First-principles data

formula; space group; system; theory; remark; net spin magnetization integrated over the cell [Bohr magnetons]; largest atomic spin magnetic moment [Bohr magnetons]
ordered CdS0.6Se0.4; R3m; point defect Sb_Se (site 1 of 2), doped with 12.5% antimony; DFT (PBEsol); doubtful: the moment doesn't fit the electron count, so bands are partly filled on this k-mesh; 0.556; 0.122